Computed values

compound & symmetry & method & electronic DOS at the Fermi energy [per eV per atom] \\
\hline
Fe1 Ga4 Mg1 & Pmma & r²SCAN & 0.24 \\
Cu2 Ni1 Pd3 & Cmmm & r²SCAN & 0.44 \\
Ni1 Pt1 Sc1 Sn1 & F4̄3m & r²SCAN & 0.53 \\
As2 Cr1 Rh1 & Pmn2₁ & r²SCAN & 0.38 \\
Eu1 Ge2 O7 Th1 & C2 & r²SCAN & 0.13 \\
Co4ZnGa5 & P4/mmm & r²SCAN & 0.27 \\
DyIrSi3 & I4mm & r²SCAN & 0.25 \\
Nb5 Pd1 Ru6 & Immm & r²SCAN & 0.72 \\
Ba1 Ca1 La2 Te4 & P2/m & r2SCAN+rVV10 & 0.51 \\
Ni3 Pd2 V1 & Cmmm & r²SCAN & 0.87 \\
YZnGa3 & C2 & r²SCAN & 0.22 \\
Ba2 Ga1 O1 Sr1 & P4/mmm & r2SCAN+rVV10 & 0.33 \\
TaIrSi & P21/m & r²SCAN & 0.32 \\
In2Ga3Sn & C2/c & r²SCAN & 0.40 \\
ScPtAuIn & F-43m & r²SCAN & 0.45 \\
Cu2 Mg2 Zn1 & Immm & r²SCAN & 0.34 \\
ordered ZnGa₂.₅Al₂.₅ & C2/m & r²SCAN & 0.35 \\
Ni8Pt2Sb & C2/m & r²SCAN & 1.17 \\
Al12 Ca1 Ir6 & R3̄m & r²SCAN & 0.32 \\
Ga1 Ni2 O4 & Fd3̄m & r2SCAN+U & 0.39 \\
C1 Mn2 Zn1 & R3m & r²SCAN & 0.32 \\
Pt2GaSn & P-6m2 & r²SCAN & 0.33 \\
Au3 Ga4 Ni1 Y2 & P4̄m2 & r²SCAN & 0.50 \\
Ag1 In2 Ti1 & P4/mmm & r²SCAN & 0.43 \\
Cs1 Ir1 O6 W1 & Imma & r²SCAN & 0.33 \\
Nb1 Ti4 Zn1 & C2/m & r²SCAN & 0.96 \\
Ir1 Pd2 Y5 & Pbam & r²SCAN & 0.74 \\
Al4 Ni15 Si1 & P4/mmm & r²SCAN & 0.58 \\
As2 Au1 Gd1 & Pnma & r²SCAN & 0.10 \\
Ag1 Al1 Ba2 Zn2 & Ibam & r²SCAN & 0.59 \\
In2 Ru1 Y4 & C2/m & r²SCAN & 0.79 \\
Ag4 Au1 Pt1 & C2/m & r²SCAN & 0.26 \\